Computed values

1. CuCaKF6 [Imma, no. 74]: r²SCAN shifted to the HSE06 gap refractive index at long wavelengths 1.58, electronic permittivity 2.48, refractive index at 589 nm 1.62, birefringence at long wavelengths 0.038, birefringence at 589 nm 0.048, Abbe number 15
2. LiSrN [Pnma]: r²SCAN shifted to the HSE06 gap refractive index at long wavelengths 2.34, electronic permittivity 5.49, refractive index at 589 nm 2.67, birefringence at long wavelengths 0.039, birefringence at 589 nm 0.134, onset of direct absorption at 1 per μm 2.15 eV
3. H2Se [Pbcm, no. 57]: r²SCAN+rVV10 shifted to the HSE06 gap refractive index at long wavelengths 1.89, electronic permittivity 3.56, refractive index at 589 nm 1.95, birefringence at long wavelengths 0.047, birefringence at 589 nm 0.065, Abbe number 22
4. K3Ho3ZrSe8 [R-3m]: r²SCAN+rVV10 shifted to the HSE06 gap refractive index at long wavelengths 2.37, electronic permittivity 5.63, refractive index at 589 nm 2.62, birefringence at long wavelengths 0.203, birefringence at 589 nm 0.346, onset of direct absorption at 1 per μm 2.34 eV
5. Na3Ca3ReO8 [R-3m]: r²SCAN shifted to the HSE06 gap refractive index at long wavelengths 1.95, electronic permittivity 3.81, refractive index at 589 nm 2.06, birefringence at long wavelengths 0.073, birefringence at 589 nm 0.083, Abbe number 8.4
6. AlSiTe3 [P-31m, no. 162]: r²SCAN+rVV10 shifted to the HSE06 gap refractive index at long wavelengths 3.14, electronic permittivity 9.83, refractive index at 589 nm 3.82, birefringence at long wavelengths 0.529, birefringence at 589 nm 0.828, onset of direct absorption at 1 per μm 2.09 eV
7. Ruddlesden–Popper Ta2SrLi2O7 [Cmcm, no. 63]: r²SCAN shifted to the HSE06 gap refractive index at long wavelengths 2.00, electronic permittivity 4.02, refractive index at 589 nm 2.05, birefringence at long wavelengths 0.034, birefringence at 589 nm 0.030, Abbe number 31
8. CaSO4 [P6222, no. 180]: r²SCAN shifted to the HSE06 gap refractive index at long wavelengths 1.55, electronic permittivity 2.41, refractive index at 589 nm 1.56, birefringence at long wavelengths 0.036, birefringence at 589 nm 0.038, Abbe number 77; vs measured: refractive index 1.505 (soluble anhydrite); CaSO4 (anhydrite, Cmcm): electronic permittivity 2.5 (polycrystal, at optical frequencies), size of the birefringence 0.044 (single crystal, average value for the natural mineral)
9. InZnLaSe3 [Cmcm, no. 63]: r²SCAN+rVV10 shifted to the HSE06 gap refractive index at long wavelengths 2.74, electronic permittivity 7.49, refractive index at 589 nm 3.09, birefringence at long wavelengths 0.132, birefringence at 589 nm 0.255, onset of direct absorption at 1 per μm 2.17 eV
10. CrGe2F6 [C2/c, no. 15]: r²SCAN+U+rVV10 shifted to the HSE06 gap refractive index at long wavelengths 1.59, electronic permittivity 2.53, refractive index at 589 nm 1.61, birefringence at long wavelengths 0.021, birefringence at 589 nm 0.022, Abbe number 37
11. LiFr2F3 [C2/m, no. 12]: r²SCAN shifted to the HSE06 gap refractive index at long wavelengths 1.57, electronic permittivity 2.45, refractive index at 589 nm 1.58, birefringence at long wavelengths 0.011, birefringence at 589 nm 0.011, Abbe number 74
12. WZn3N4 [I-42m, no. 121]: r²SCAN shifted to the HSE06 gap refractive index at long wavelengths 2.49, electronic permittivity 6.20, refractive index at 589 nm 2.60, birefringence at long wavelengths 0.014, birefringence at 589 nm 0.020, Abbe number 18
13. PdZn2Rb3F9 [P-3m1, no. 164]: r²SCAN shifted to the HSE06 gap refractive index at long wavelengths 1.58, electronic permittivity 2.49, refractive index at 589 nm 1.60, birefringence at long wavelengths 0.012, birefringence at 589 nm 0.018, Abbe number 36
14. K2SbSO4F3 [P212121, no. 19]: r²SCAN shifted to the HSE06 gap refractive index at long wavelengths 1.59, electronic permittivity 2.52, refractive index at 589 nm 1.61, birefringence at long wavelengths 0.040, birefringence at 589 nm 0.045, Abbe number 47
15. C10H13ClN2O4S [C2/m, no. 12]: r²SCAN+rVV10 shifted to the HSE06 gap refractive index at long wavelengths 1.71, electronic permittivity 2.92, refractive index at 589 nm 1.75, birefringence at long wavelengths 0.309, birefringence at 589 nm 0.354, Abbe number 24
16. InHg2AgBr4 [P1, no. 1]: r²SCAN+rVV10 shifted to the HSE06 gap refractive index at long wavelengths 2.36, electronic permittivity 5.58, refractive index at 589 nm 2.51, birefringence at long wavelengths 0.421, birefringence at 589 nm 0.404, onset of direct absorption at 1 per μm 1.54 eV
17. Ba3NaSbO6 [R-3c, no. 167]: r²SCAN shifted to the HSE06 gap refractive index at long wavelengths 1.88, electronic permittivity 3.52, refractive index at 589 nm 1.91, birefringence at long wavelengths 0.010, birefringence at 589 nm 0.011, Abbe number 39
18. LiCoBO3 [P-1]: r²SCAN+U shifted to the HSE06 gap refractive index at long wavelengths 1.72, electronic permittivity 2.96, refractive index at 589 nm 1.74, birefringence at long wavelengths 0.069, birefringence at 589 nm 0.074, Abbe number 48
19. Ba3P3O10Cl [Pca21]: r²SCAN shifted to the HSE06 gap refractive index at long wavelengths 1.65, electronic permittivity 2.72, refractive index at 589 nm 1.66, birefringence at long wavelengths 0.022, birefringence at 589 nm 0.023, Abbe number 68
20. SbO(AsO4) [C2/c]: r²SCAN shifted to the HSE06 gap refractive index at long wavelengths 1.80, electronic permittivity 3.23, refractive index at 589 nm 1.83, birefringence at long wavelengths 0.034, birefringence at 589 nm 0.037, Abbe number 37
21. HfInCuTe3 [Cmcm, no. 63]: r²SCAN+rVV10 shifted to the HSE06 gap refractive index at long wavelengths 4.36, electronic permittivity 19.0, refractive index at 589 nm 4.71, birefringence at long wavelengths 0.593, birefringence at 589 nm 0.831, onset of direct absorption at 1 per μm 0.47 eV
22. C19H12N2O2S [P-1, no. 2]: r²SCAN+rVV10 shifted to the HSE06 gap refractive index at long wavelengths 2.07, electronic permittivity 4.27, refractive index at 589 nm 2.38, birefringence at long wavelengths 0.812, birefringence at 589 nm 1.357, onset of direct absorption at 1 per μm 2.43 eV
23. PaLiNa2S4 [P2/m, no. 10]: r²SCAN shifted to the HSE06 gap refractive index at long wavelengths 2.25, electronic permittivity 5.07, refractive index at 589 nm 2.39, birefringence at long wavelengths 0.240, birefringence at 589 nm 0.293, Abbe number 10
24. Li4CoRuO6 [C2]: r²SCAN+U shifted to the HSE06 gap refractive index at long wavelengths 2.31, electronic permittivity 5.35, refractive index at 589 nm 2.48, birefringence at long wavelengths 0.187, birefringence at 589 nm 0.233, Abbe number 7.7